Q: What does PBEsol give for a (100) slab of MgO2Pb (P4/nmm) (4.0 Å film)?
A: The electron affinity is 2.9 eV.

Q: What does PBEsol give for the (11-20) surface of wurtzite GaSb (P63mc) (4.3 Å film)?
A: The electron affinity is 3.8 eV.
As measured, GaSb (zinc blende, F-43m) has an electron affinity of 4.06 eV.

Task: estimate the r2SCAN result for a (11-20) slab of ordered AlAs0.25Sb0.75 (R3m) (10.7 Å film).
Answer: electron affinity 4.3 eV

Q: What does HSE06@PBE give for a sheet of GaS?
A: The electron affinity is 3.3 eV.

Q: What does PBEsol give for a (001) slab of LiNa2Ni3O6 (P-1) (6.2 Å film)?
A: The electron affinity is 3.4 eV.

Task: estimate the r2SCAN result for a (100) slab of ordered MgSe0.4Te0.6 (C2/m) (9.2 Å film).
Answer: electron affinity 3.3 eV

Task: estimate the PBE result for the (11-20) surface of SiGe (P3m1) (6.0 Å film, hydrogen-capped).
Answer: electron affinity 3.2 eV

Task: estimate the PBE result for a (11-20) slab of Cd3MgSe2Te2 (P3m1) (6.8 Å film).
Answer: electron affinity 3.8 eV

Q: What does PBE give for a (110) slab of CaO6V2 (C2/m) (6.9 Å film)?
A: The electron affinity is 4.5 eV.

Task: estimate the HSE06@PBE result for a sheet of PtS2Se2Sn (Pm) (2 layers) (remark: doubtful).
Answer: electron affinity 4.3 eV

Q: What does PBE give for a (010) slab of Ba2LaO6Ta (C2/m) (12.3 Å film)?
A: The electron affinity is 2.6 eV.

Task: estimate the PBE result for a (11-20) slab of ordered In0.5Ga0.5Sb (P3m1) (6.8 Å film).
Answer: electron affinity 4.3 eV

Q: What does rSCAN give for the (111) surface of K2Te (Fm-3m) (14.3 Å film)?
A: The electron affinity is 1.3 eV.

Task: estimate the PBE+D3(BJ) result for a (0001) film of N4Si3 (about 7 Å thick, with Sb for the outermost N).
Answer: electron affinity 3.7 eV

Q: What does HSE06 give for a (100) slab of In3ScTe4 (I-42m) (12.4 Å film)?
A: The electron affinity is 4.5 eV.

Task: estimate the PBE result for a (11-20) slab of ordered Si0.5Ge0.25Sn0.25 (R3m) (6.2 Å film, hydrogen-capped).
Answer: electron affinity 3.4 eV

Task: estimate the PBEsol result for a (100) slab of Mg2N4SiSn (I-4) (9.4 Å film).
Answer: electron affinity 5.1 eV

Q: What does revPBE+D3(BJ) give for a sheet of In4Te2SeS (Pm) (1 layer)?
A: The electron affinity is 3.9 eV.

Q: What does HSE06@PBE give for a (100) slab of ordered Sn0.5Ge0.5O2 (I-4m2) (5.9 Å film)?
A: The electron affinity is 4.8 eV.

Q: What does r2SCAN+D3(BJ) give for a (100) slab of AlGa2P3 (Imm2) (11.7 Å film)?
A: The electron affinity is 4.2 eV.

Task: estimate the LDA result for a (10-10) slab of 4H-CSi (10.7 Å film, hydrogen-capped).
Answer: electron affinity 2.6 eV

Q: What does LDA give for a sheet of beta-HfIN (1 layer)?
A: The electron affinity is 4.3 eV.

Q: What does PBEsol give for a (11-20) slab of ordered ZnS0.5Te0.5 (P3m1) (6.1 Å film)?
A: The electron affinity is 3.5 eV.

Task: estimate the LDA result for a (100) slab of Pb2S3Sn (Immm) (8.3 Å film).
Answer: electron affinity 3.8 eV